Relaxed structures from a DFT study of the aqueous cleavage of the Zn-O bond of Zn(OH)(H2O)2-OIn(OH)2(H2O) (a cluster model of an oxide of In, Ga, Zn or Sn, such as IGZO or ITO) by HCl; 3 further explicit waters, its parts already together

They can include metastable forms and fragments. Learned potentials proposed many of the starting structures.

An intermediate (1 Cl, 16 H, 1 In, 10 O and 1 Zn atoms, singlet), relaxed in B3LYP-D4 in a continuum of water:
29
pbc="F F F"
O 2.397 -0.885 -0.559
In 0.46 0.244 -1.023
O 1.154 1.701 0.585
O -1.515 1.112 -1.072
O -0.385 -1.135 0.392
Zn -1.015 -0.439 2.152
O -2.256 1.029 1.384
O -2.689 -0.746 -2.576
O 1.483 1.367 -2.449
Cl -2.159 -1.839 3.497
O 2.615 -1.103 2.074
O -0.083 -1.377 -2.586
O 0.604 0.481 2.764
H 3.175 -0.428 -0.916
H 0.952 1.323 1.517
H 3.448 -0.761 2.433
H 2.545 -0.962 0.433
H -2.032 1.123 0.386
H -2.381 0.003 -1.987
H -3.226 -1.318 -2.007
H 0.306 -1.194 -3.457
H -1.504 1.994 -1.472
H -3.2 0.814 1.438
H 1.074 1.229 -3.317
H 1.899 -0.496 2.429
H -1.071 -1.294 -2.704
H 0.181 -1.913 0.497
H 0.676 2.542 0.523
H 0.548 0.926 3.621

The products' complex (1 Cl, 16 H, 1 In, 10 O and 1 Zn atoms, singlet), relaxed in B3LYP-D4 in a continuum of water:
29
pbc="F F F"
O -1.382 0.5 -0.937
In 0.665 0.006 -0.549
O 1.427 1.219 -2.119
O 1.04 1.418 1.026
O 0.194 -1.566 0.813
Zn -2.169 0.581 2.683
O -1.014 2.154 2.215
O -3.004 0.161 0.909
O -0.927 -0.982 2.959
Cl -3.591 0.938 4.383
O 1.047 -0.16 -4.303
O 2.939 -0.726 -0.328
O 0.624 -1.717 -2.157
H -1.687 0.088 -1.758
H 2.37 1.387 -1.976
H -0.256 -0.823 3.641
H 0.268 0.189 -4.761
H -0.752 2.682 2.984
H -2.32 0.271 0.096
H -3.355 -0.742 0.861
H 3.135 -1.475 -0.915
H 1.481 2.196 0.652
H -0.117 1.866 1.711
H -0.409 -1.233 2.068
H 1.216 0.475 -3.532
H 3.14 -1.049 0.566
H 0.964 -2.134 0.96
H -0.2 -2.227 -2.134
H 0.672 -1.298 -3.058

The reactants' complex (1 Cl, 16 H, 1 In, 10 O and 1 Zn atoms, singlet), relaxed in B3LYP-D4 in a continuum of water:
29
pbc="F F F"
O -0.172 3.627 -2.236
In -0.425 1.726 -1.465
O -0.869 -0.006 -2.569
O -2.359 1.816 -0.548
O 0.332 1.156 0.439
Zn -0.162 -0.71 1.12
O -0.304 -0.071 3.207
O 1.93 -1.087 1.553
O -2.221 -0.321 0.876
Cl 3.093 -1.255 -1.31
O 0.007 -1.712 -0.767
O -0.679 -2.658 1.935
O 1.792 1.424 -2.238
H -0.944 4.162 -1.996
H -0.285 -0.079 -3.338
H -1.204 0.211 3.436
H -3.055 1.796 -1.221
H 0.254 0.704 3.387
H 2.077 -1.927 2.016
H 1.294 1.267 0.466
H -2.36 0.512 0.293
H -2.684 -1.044 0.426
H 2.387 2.137 -1.954
H 0.964 -1.746 -0.992
H -0.379 -1.128 -1.497
H -0.36 -3.388 1.381
H -0.315 -2.829 2.819
H 2.217 0.585 -1.922
H 2.431 -1.163 0.701
